DFT results

* trigonal Zr2VCN2 in P3m1, trigonal: PBEsol density of states within about 0.4 eV of the Fermi energy 0.422 states/eV per atom
* tetragonal TaTi2O6 in P4_2/mnm, tetragonal: SevenNet-l3i5 (machine-learned potential) enthalpy of formation -2.94 eV atom⁻¹
* tetragonal MgNi3 in P-4m2, tetragonal: HSE06 density of states within about 0.4 eV of the Fermi energy 0.606 states/eV per atom, arithmetic mean of the Voigt and Reuss shear moduli 66.24 GPa, Hill-averaged Young's modulus 172.3 GPa, elastic stiffness c11 240.1 GPa, elastic stiffness c12 87.55 GPa, elastic stiffness c13 107.0 GPa
* La2Sc, (110) slab, ~10 Å thick: PBEsol work function Φ 2.94 eV
* tetragonal AuAg2S2 in I4/mmm, tetragonal, Se dopant on a S site, site fraction 1/10: r²SCAN (remark: doubtful: it includes the strain energy of another functional's geometry) substitution energy 0.11 eV
* hexagonal Mn6BSi2 in P-62m, hexagonal: SOGGA total magnetic moment per atom 0.80 μB per atom
* corundum-type indium(III) sulfide, Nb dopant on an In site, site fraction 1/12: N12 (remark: doubtful) substitution energy -0.41 eV
* Ba2AgB2S6 in C2/m: PBEsol density of states within about 0.4 eV of the Fermi energy 0.144 states/eV per atom
* tetragonal SrMg2PtGe(100) slab in I4mm, tetragonal, film 4.4 angstroms in thickness: optB88-vdW (remark: doubtful) density of states within about 0.2 eV of the Fermi energy 0.480 states/eV per atom
* LaAu3Al3, (100) slab, thickness ≈ 9 Å, indices referred to the ordered cell, In substituted for the outermost Al: PBEsol work function Φ 4.15 eV
* orthorhombic Rh2CuNiAl2 in Fmm2, orthorhombic: HSE06 calculated E_g 0.00 eV
* Ca3Ni4Si4 in I-43m, neutral Ni-on-Si antisite, 33-atom cell, from the pure elements: PBEsol E_f 1.90 eV
* cubic PdIn in Pm-3m, cubic, Fe dopant on a Pd site, 12.5% Fe doping: r²SCAN (remark: doubtful) total spin moment m_s of the cell 2.079 Bohr magnetons
* orthorhombic Y3Zn2Al3(010) slab in Cmcm, orthorhombic, film 10.5 angstroms in thickness: r2SCAN+D3(BJ)-ATM work function Φ 3.26 eV
* tetragonal CaPtSiGe2(100) slab in I4mm, tetragonal, film 17.4 angstroms in thickness: HSE06 work function Φ 4.16 eV
* tetragonal LaOAt in P4/nmm, tetragonal: PET-MAD-S 1.6+D3(BJ) (machine-learned potential) frequency of the lowest Γ-point optical mode (negative values denote imaginary frequencies) 46.71 cm-1
* hexagonal Mg3YCu3(0001) slab in P6_3/m, hexagonal, film 6.5 angstroms in thickness: HSE06 (remark: doubtful) density of states within about 0.2 eV of the Fermi energy 0.341 states/eV per atom
* hexagonal SrAuAg(11-20) slab in P-6m2, hexagonal, film 7.1 angstroms in thickness: HSE06 (remark: doubtful: it includes the strain energy of another functional's geometry) γ_surf 0.70 J m⁻²
* triclinic Ag7Al3 in P1, triclinic, neutral missing Ag atom (site 5 of 7), calculated in a cell of 30 atoms: LDA density of states within about 0.4 eV of the Fermi energy 0.286 states/eV per atom
* tetragonal ordered Al0.75Ga0.25P0.5As0.5 in I4/mmm, tetragonal: vdW-DF3-opt2 atomic volume 17.6 Å³/atom
* orthorhombic ordered Rb0.5Li0.5Br(100) slab in Immm, orthorhombic, film 6.4 angstroms in thickness: PBEsol γ_surf 0.26 J m⁻²
* Ti8Si2C3N3 in P-3m1: PBEsol K_0 222 GPa
* U2PN2 in P-3m1: PBEsol atomic volume 15.5 Å³/atom
* Cu2CdSiS2Te2 in Fmm2, (110) surface, 14.4 Å film: LDA (remark: doubtful: it includes the strain energy of another functional's geometry) γ_surf 0.58 J m⁻²